{"compound": "ScGeSi", "space_group": "Cmcm", "method": "DFT (r2SCAN)", "enthalpy of formation [eV atom⁻¹]": -0.55}
{"compound": "Sr3Zr2O7", "space_group": "Fmm2", "method": "hybrid DFT (HSE06)", "enthalpy of formation [eV atom⁻¹]": -3.28}